Crystal	Case	Theory	Remark	Shift of the onset of the O K-edge absorption (relative to the same atom without the defect) [eV]	Shift of the centroid of the O K-edge absorption (relative to the same atom without the defect) [eV]
a-GaZnO (Ga:Zn = 1:5)	O atom (neighbours Ga at 1.87 Å (which has 4 O), Zn at 1.89 Å (3 O), Zn at 1.99 Å (4 O), Zn at 2.37 Å (4 O); 2.66 Å from the defect) at an O vacancy (charge +2; the missing O was bonded to 1 Ga and 2 Zn; nearest metals Zn at 2.2 Å, Zn at 2.3 Å, Ga at 2.7 Å, Ga at 3.1 Å and Zn at 3.3 Å)	r²SCAN with a full core hole	such values missed their lab check; a learned potential made the glass; includes a lasting rearrangement of the glass	-0.21	0.01